Calculated properties

compound & symmetry & system & theory & remark & result \\
\hline
1T-PtSe$_{2}$ & - & 2D sheet, 3 layers & DFT-LDA & - & DOS at the Fermi level 0.175 states/eV per atom \\
AuCuAl4 & Cmme & (110) surface, 6.6 Å film & DFT (PBEsol) & doubtful & DOS at the Fermi level 0.292 states/eV per atom \\
InP & P4/nmm & sheet, 4 layers & PBE+D3(BJ) & doubtful & DOS at the Fermi level 0.236 states/eV per atom \\
AgTi$_{3}$ & Pm$\bar{3}$m & - & DFT-LDA & - & DOS at the Fermi level 2.162 states/eV per atom; mean magnitude of the group velocity on the Fermi surface 1.579 10⁵ m/s \\
CaF2-type NiSi$_{2}$ & - & - & DFT-LDA & - & DOS at the Fermi level 0.287 states/eV per atom; mean magnitude of the group velocity on the Fermi surface 6.714 10⁵ m/s \\
marcasite FeTe$_{2}$ & Pnnm & (010) surface plane, 9.4 Å film & RPBE & doubtful & DOS at the Fermi level 0.833 states/eV per atom \\
Si$_{2}$TaTi & Pmc2$_{1}$ & (010) surface plane, 10.0 Å film & r²SCAN+SOC & - & DOS at the Fermi level 0.393 states/eV per atom \\
CGe$_{3}$ & R3m & (11$\bar{2}$0) surface plane, 5.5 Å film & DFT (PBEsol) & - & DOS at the Fermi level 0.513 states/eV per atom \\
CuO$_{2}$Sn & P4mm & 2D sheet, 1 layer & r2SCAN meta-GGA & doubtful & DOS at the Fermi level 0.233 states/eV per atom \\
C$_{2}$NbSc & R$\bar{3}$m & (11$\bar{2}$0) surface plane, 9.6 Å film & DFT (PBEsol) & - & DOS at the Fermi level 0.231 states/eV per atom \\
CaSi$_{2}$Zr & Amm2 & - & DFT (PBE) & - & DOS at the Fermi level 0.469 states/eV per atom; mean magnitude of the group velocity on the Fermi surface 4.139 10⁵ m/s; Voigt–Reuss–Hill shear modulus 61.40 GPa; Young's modulus (Voigt–Reuss–Hill average) 149.2 GPa; Poisson's ratio (Voigt–Reuss–Hill average) 0.215; longitudinal sound speed in the polycrystalline material 6.606 km/s \\
WC-type NW & - & (11$\bar{2}$0) surface plane, 7.2 Å film & r2SCAN meta-GGA & - & DOS at the Fermi level 0.497 states/eV per atom \\
NiSi & Pmmn & (010) surface plane, 6.5 Å film & AM05 & - & DOS at the Fermi level 0.344 states/eV per atom \\
B2 CoFe & - & (110) surface plane, 16.1 Å film & DFT (PBE) & - & DOS at the Fermi level 0.600 states/eV per atom; electron spin polarization in an energy window around E$_{F}$ -49.38 %; highest spin moment of any atom 2.903 μ_B \\
WC-type MoN & P$\bar{6}$m2 & (11$\bar{2}$0) surface plane, 8.6 Å film & AM05 & doubtful & DOS at the Fermi level 0.604 states/eV per atom \\
Ge$_{2}$NiPt & Pmn2$_{1}$ & (100) surface plane, 5.5 Å film & DFT (PBE) & - & DOS at the Fermi level 0.657 states/eV per atom \\
PtNiGeSi & - & (010) film, about 12 Å thick, with Ir for the outermost Pt & r2SCAN meta-GGA & doubtful & DOS at the Fermi level 0.327 states/eV per atom \\
NbS$_{4}$Ti & Cmmm & (100) surface plane, 12.5 Å film & RPBE & - & DOS at the Fermi level 0.536 states/eV per atom \\
C$_{2}$NbSi & - & (11$\bar{2}$0) thin film, about 8 Å thick & DFT (PBEsol) & - & DOS at the Fermi level 0.260 states/eV per atom \\
alpha-MoSi$_{2}$ & - & (110) surface plane, 9.0 Å film & DFT (PBE) & - & DOS at the Fermi level 0.354 states/eV per atom \\
Se$_{4}$SnTi & P2/m & 2D sheet, 4 layers & DFT (PBE) & - & DOS at the Fermi level 0.285 states/eV per atom \\
Al$_{9}$Ir$_{2}$ & P2$_{1}$/c & (001) surface plane, 8.7 Å film & DFT (PBE) & doubtful & DOS at the Fermi level 0.448 states/eV per atom \\
B11 CuTi & - & - & DFT (PBE) & - & DOS at the Fermi level 0.606 states/eV per atom; mean magnitude of the group velocity on the Fermi surface 3.772 10⁵ m/s \\
Ni2GeSi & Pmc21 & - & DFT (PBEsol) & - & DOS at the Fermi level 0.281 states/eV per atom \\